| Formula | Space group | System | Theory | Cell volume per atom [Å3/atom] |
|---|---|---|---|---|
| cubic Ga3AlN4 | P-43m, no. 215 | uniaxially strained by +1.6% along [001] | r2SCAN meta-GGA | 11.2 |